crystal; space group; case; functional; remark; E_surf [J/m2]; observed
chalcopyrite AgGaSe2; I-42d; (110) surface, 8.6 Å film; DFT-PBE; -; 0.25; -
zinc-blende AlAs(110) surface; F-43m; 8.1-Å-thick slab; DFT-r2SCAN; -; 0.85; -
trigonal Sn2GeSeTe2(11-20) surface; P3m1; 6.4-Å-thick slab; PET-OMAD-S (machine-learned potential); -; 0.47; -
orthorhombic Pb4Pd(110) surface; Ccce; 11.8-Å-thick slab; DFT-PBEsol; -; 0.58; -
L10 CuAu(110) surface; P4/mmm; 4.0-Å-thick slab; DFT (LDA); doubtful: it includes the strain energy of another functional's geometry; 1.59; -
rhombohedral ordered Sc0.5In0.5N(11-20) surface; R-3m; 9.9-Å-thick slab; PET-OMat-S (machine-learned potential); -; 1.86; -
monoclinic MoTi5N6(100) surface; C2/m; 4.5-Å-thick slab; DFT-r2SCAN; -; 2.97; -
tetragonal NiCoBaAs2(100) surface; I-4m2; 8.1-Å-thick slab; PET-OMat-S (machine-learned potential); -; 0.59; -
HfFeSe; F-43m; (110) surface, 10.1 Å film; DFT-PBE; doubtful: it includes the strain energy of another functional's geometry; 1.30; -
CdZnO2; R3m; (11-20) surface, 5.1 Å film; DFT-PBE; -; 0.67; -
orthorhombic Mo3TaTi2(010) surface; Cmmm; 6.9-Å-thick slab; WC; doubtful: it includes the strain energy of another functional's geometry; 2.67; -
orthorhombic MoW2Si6(001) surface; C222; 6.6-Å-thick slab; DFT-r2SCAN; doubtful: it includes the strain energy of another functional's geometry; 2.21; -
Ti; P6/mmm; (11-20) surface, 11.4 Å film; DFT-r2SCAN; doubtful: it includes the strain energy of another functional's geometry; 2.29; Ti (phase not stated): mean surface energy 1.69 J/m² (at melting point)
Ta2Mo2AsP3; Cm; (010) surface, 6.6 Å film; DFT-PBEsol; -; 2.62; -
orthorhombic ordered PtGe0.5Si0.5(100) surface; Pmma; 5.0-Å-thick slab; PET-MAD-S 1.6 (machine-learned potential); -; 0.65; -
In2Ga2AlP5; Imm2; (010) surface, 7.9 Å film; TPSS; doubtful: it includes the strain energy of another functional's geometry; 0.67; -